DFT results

Calculations on SrGa2S4 (space group Fddd) with r²SCAN yield a density of 3.55 g/cm³, an energy above competing phases of -51 meV/atom and a cohesive energy of 4.12 eV/atom.

Calculations on Cs2ZnTe2 (space group #72) with r²SCAN+rVV10 yield a density of 4.65 g/cm³, an energy above competing phases of -49 meV/atom and a cohesive energy of 2.73 eV/atom.